| Compound | Symmetry | Method | Result |
|---|---|---|---|
| HfTiRh | I4mm | r2SCAN | colour CIELAB (L*) 82; colour CIELAB (a*) -4; colour CIELAB (b*) 6; colour CIELAB (C*) 7 |
| Ba4AsPI2 | P2/m | r²SCAN+rVV10 shifted to the HSE06 gap | refractive index at long wavelengths 2.37; electronic permittivity 5.59; refractive index at 589 nm 2.72; birefringence at long wavelengths 0.009; birefringence at 589 nm 0.036; onset of direct absorption at 1 per μm 1.86 eV |
| PtCu2Au3 | C2/m | r2SCAN | volume 15.2 Å³/atom |
| BaZnMnTe3 | Cmcm | r²SCAN+rVV10 | field gradient Vzz (Ba) 2.07 ×10²¹ V/m²; field gradient's asymmetry (Ba) 0.82; quadrupole coupling size (Ba) 11.8 MHz; highest NQR line (Ba) 6.54 MHz; field gradient Vzz (Zn) -1.91 ×10²¹ V/m²; field gradient's asymmetry (Zn) 0.83 |